{"formula": "GeSeTe", "case": "2D sheet, +0.5% in-plane biaxial strain", "xc": "r²SCAN", "remark": "doubtful", "work function φ [eV]": 5.42}
{"formula": "monoclinic Cu2Si2Zn", "sg": "C2/m", "xc": "HSE", "average volume per atom [Å3/atom]": 14.9}